Crystal  Space group  Case  Theory  Substitution energy [eV]
cubic Laves phase NbCr2  -  Zr_Cr, site fraction 1/16  HSE06  0.3
La4SnSe3  I4/mmm  Ti substituting for Sn, 1 in 4  MACE-MPA-0 (machine-learned potential)  3.9